Simulation summary

orthorhombic Cs2PbSnI4Br2 [#47] / r²SCAN (remark: doubtful: it includes the strain energy of another functional's geometry) / energy of mixing from Cs2PbSnBr6 and Cs2PbSnI6 in the P4/mmm structure: 16.80 meV/atom